DFT results

CsClF₆ (space group R3̄m, rhombohedral) by SCAN0 -> E_onset (α = 10 μm⁻¹) 5.490 eV, optical reflectivity at a wavelength of 589 nm 6.662 %, n(589 nm) 1.696, Im(ñ) at 589 nm 0.000, n(193 nm) 0.449, Im(ñ) at 193 nm 0.180